DFT results

amorphous Ga-Zn oxide (Ga:Zn = 1:1), O atom (bonded to 2 Ga and 2 Zn at 1.83 to 2.35 Å), defect-free, quenched sample 8 by LAK on r2SCAN geometries (remark: such values missed their lab check; a learned potential made the glass) → quadrupole coupling C_Q of ¹⁷O -2.61 MHz
amorphous GaZnO_x (Ga/Zn = 1/2), O atom (bonded to 3 Ga at 1.84 to 1.92 Å), defect-free, quenched sample 7 by LAK on r2SCAN geometries (remark: such values missed their lab check; a learned potential made the glass) → quadrupole coupling C_Q of ¹⁷O 5.26 MHz
HF-induced splitting of Zr(OH)3-OZr(OH)3 (ZrO2 model cluster) at its Zr–O bond under aqueous conditions, 4 further explicit waters, etchant at 1 mol/L, a path on which the metal first binds the new group by PBE0-D3(BJ)/SMD//B3LYP-D4 (remark: this method missed its lab check; includes the metal's uptake of water; the metal may hold too few waters; forms with a further bridge, which can be much lower, were left out) → Gibbs energy of the third intermediate relative to the separated reactants (with the bond whole and a new group other than water on the metal, 25 °C) -60.3 kJ/mol, Gibbs energy of the fourth transition state relative to the separated reactants (Zr-O breaks, 25 °C) -58.5 kJ/mol, Gibbs energy of the product complex relative to the separated reactants (25 °C) -82.8 kJ/mol
Y_i in amorphous ZrO2, charge +3, mean over cells by r²SCAN (remark: not checked against measurements; a learned potential made the glass; a lower path may be missing) → barrier to migrate 10 Å from its lowest site 4.62 eV